Calculated properties

LDA predicts that the (110) surface of Sc2IrPt (P4/mmm) (4.5 Å film) (remark: doubtful) has a density of states within about 0.2 eV of the Fermi energy of 0.623 states/eV per atom.